DFT results

Q: What does HSE06 give for the (100) facet of Ca₂GeP₂ (space group Cmc2₁, no. 36) (3.8 Å film)?
A: The computed minimum direct band gap is 1.454 eV.

Q: What does HISS give for a slab cut parallel to the (110) plane of CuGeP₂ (about 8 Å thick (on the ordered crystal's own axes), with Sb for the outermost P) (remark: doubtful)?
A: The computed minimum direct band gap is 0.415 eV.

Q: What does HSE06 give for the (010) surface of CuPbAsO4 (space group P-1) (11.4 Å film)?
A: The computed minimum direct band gap is 3.344 eV.

Task: estimate the HSE06+D3 result for Bi₂Sb₄SeTe₈ (space group Cm, no. 8).
Answer: computed minimum direct band gap 0.635 eV

Task: estimate the HSE06 result for the (010) facet of InSbTe₄ (space group C2/m, no. 12) (4.3 Å film).
Answer: computed minimum direct band gap 0.814 eV

Task: estimate the LDA result for the (100) facet of CsNaHgTe₂ (space group I4̄m2, no. 119) (11.9 Å film).
Answer: computed minimum direct band gap 0.520 eV

Q: What does HSE06 give for YScAl₂N₄ (space group R3m, no. 160)?
A: The computed minimum direct band gap is 2.328 eV.

Task: estimate the LDA result for KAuCl₂ (space group C2/m, no. 12).
Answer: computed minimum direct band gap 3.732 eV

Q: What does HSEsol give for InSbSeTe₂ (space group R3̄m, no. 166)?
A: The computed minimum direct band gap is 0.618 eV.

Q: What does HSE06 give for BaYNO (space group Pca2₁, no. 29)?
A: The computed minimum direct band gap is 2.942 eV.

Task: estimate the LDA result for K₂PbSSe (space group P2₁/m, no. 11).
Answer: computed minimum direct band gap 1.296 eV

Experimentally, MgSe (zincblende, F-43m) has a band gap of 4.0 eV.
Q: What does LDA give for NiAs-type magnesium selenide?
A: The computed minimum direct band gap is 2.189 eV.

Q: What does LDA give for BaLaAgS3 (space group P21/m)?
A: The computed minimum direct band gap is 1.437 eV.

Task: estimate the HSEsol+SOC result for the (110) surface of Sr2HgGe (space group Fm-3m) (10.9 Å film).
Answer: computed minimum direct band gap 0.436 eV

Task: estimate the HISS+SOC result for a sheet of Mo2STe3 (space group C2/m) (4 layers).
Answer: computed minimum direct band gap 1.308 eV

Task: estimate the HSE06 result for the (110) facet of CsAuSe₃ (space group C2/c, no. 15) (11.0 Å film).
Answer: computed minimum direct band gap 2.334 eV

Task: estimate the rMS-RPBEl result for the (010) surface of Hg3S2Se (space group Cc) (12.7 Å film).
Answer: computed minimum direct band gap 0.535 eV

Task: estimate the rVV10 result for a freestanding sheet of ordered MoSe₀.₅Te₁.₅ (space group P2/m, no. 10) (2 layers).
Answer: computed minimum direct band gap 0.975 eV

Q: What does HISS+SOC give for the (100) facet of Li₂BaGeO₄ (space group I4̄2m, no. 121) (10.8 Å film)?
A: The computed minimum direct band gap is 5.308 eV.

Q: What does PBEsol give for the (10-10) surface of Pb3SnS4 (space group R-3m) (4.8 Å film)?
A: The computed minimum direct band gap is 0.787 eV.

Task: estimate the HSE06 result for the (001) facet of ScAgSe₂ (space group P2₁2₁2₁, no. 19) (19.6 Å film).
Answer: computed minimum direct band gap 1.760 eV

Q: What does HSE06 give for the (010) facet of ordered Cd₀.₆Hg₀.₄Se₀.₄Te₀.₆ (space group Cm, no. 8) (9.0 Å film)?
A: The computed minimum direct band gap is 1.723 eV.

Q: What does vdW-DF-C09 give for AgAuAl₂O₄ (space group P6̄m2, no. 187)?
A: The computed minimum direct band gap is 1.998 eV.

Q: What does HSE06 give for a slab cut parallel to the (100) plane of BeZn₂Te₃ (about 8 Å thick ({110} on the underlying cubic axes), with Se for the outermost Te)?
A: The computed minimum direct band gap is 2.673 eV.

Task: estimate the HSE12 result for MgCu₂SiSSe₃ (space group Cm, no. 8).
Answer: computed minimum direct band gap 2.615 eV

Q: What does HSE06 give for AlBAs₂ (space group P4̄m2, no. 115)?
A: The computed minimum direct band gap is 1.299 eV.

Task: estimate the HISS result for the (010) surface of GaO (space group Immm) (4.0 Å film).
Answer: computed minimum direct band gap 4.324 eV

Q: What does HSE06 give for the (100) facet of LaAgOSe (space group P4/nmm, no. 129) (10.2 Å film)?
A: The computed minimum direct band gap is 1.618 eV.

Q: What does mBEEF give for the (001) facet of lead disulfide (PbS₂) (space group Pa3̄, no. 205) (10.3 Å film)?
A: The computed minimum direct band gap is 1.435 eV.

Task: estimate the r2SCAN+rVV10 result for the (001) facet of calcium metaplumbate (CaPbO₃) (space group Pnma, no. 62) (8.5 Å film).
Answer: computed minimum direct band gap 1.029 eV

Task: estimate the r2SCAN result for a slab cut parallel to the (112̄0) plane of InAl₂NAs₂ (about 8 Å thick (on the ordered crystal's own axes)).
Answer: computed minimum direct band gap 1.246 eV

Task: estimate the WC result for the (010) facet of ordered Ga₂Se₁.₅Te₁.₅ (space group Cm, no. 8) (4.0 Å film).
Answer: computed minimum direct band gap 1.546 eV